- hafnium zirconate (Pc, No. 7), Ti–N complex (Ti_Hf–N_O), polar orthorhombic phase, Hf and Zr in alternate (001) planes, charge 0, spin 1/2, on the O site with 2 Hf and 1 Zr at a mean 2.11 Å, about C1 symmetry, nucleus: Hf with 6 O at 2.03 to 2.27 Å and 1 N at 2.26 Å, 2.26 Å from the atom with the most spin: PBEsol on HSE06 geometries (remark: this charge is never the stable one) net spin on the atom (in its Voronoi cell) -0.005 electrons
- 4H-carborundum, N–Mg complex (N_C–Mg_Si), 4H polytype, charge +1, spin 1, on the hexagonal site of C and the quasi-cubic site of Si, about Cs symmetry, nucleus: Si with 4 C at 1.85 to 1.88 Å, 1.85 Å from the atom with the most spin, mean of 2 alike, the lower in isotropic coupling's size of 2 such: DD-PBE0 on HSE06 geometries net spin on the atom (in its Voronoi cell) 0.005 electrons
- low quartz (silicon(IV) oxide), Na–Al complex (Naᵢ–Al_Si), charge +1, spin 1/2, about C1 symmetry, nucleus: Si with 4 O at 1.60 to 1.62 Å, 3.57 Å from the atom with the most spin: HSE06 hybrid DFT (remark: HSE06, which gave the structure, may spread the hole too far) net spin on the atom (in its Voronoi cell) -0.001 electrons, net s spin on the atom (in its PAW sphere) -0.001 electrons, net p spin on the atom (in its PAW sphere) -0.002 electrons, net d spin on the atom (in its PAW sphere) 0.001 electrons
- magnesium monoxide, Mg-site Nb (Nb_Mg), charge 0, spin 3/2, about Oh symmetry, nucleus: Nb with 6 O at 2.21 Å, part of the defect and with the most spin: PBEsol on HSE06 geometries net spin on the atom (in its Voronoi cell) 2.084 electrons